Co2O5P (C2/c) was studied in r2SCAN+U, where its largest atomic moment equals 2.93 μB, its magnetisation equals 0.00 T and its lead of parallel spins over the best other order equals -121 meV per magnetic atom.